Simulation summary

* BaCd2P2 (P-3m1), (11-20) face, 8.9 Å film: PET-OMAD-S (machine-learned potential) surface energy per unit area 0.64 J/m2
* Hf2N2O (I4/mmm), (101) face, 7.4 Å film: TPSS (remark: doubtful: it includes the strain energy of another functional's geometry) surface energy per unit area 1.06 J/m2
* MgPb4SnS6 (P2/m), (110) face, 10.8 Å film: GGA-PBE surface energy per unit area 0.32 J/m2
* LaPd2Zn (P63/mmc), (10-10) face, 7.6 Å film: MACE-MPA-0 (machine-learned potential) surface energy per unit area 1.23 J/m2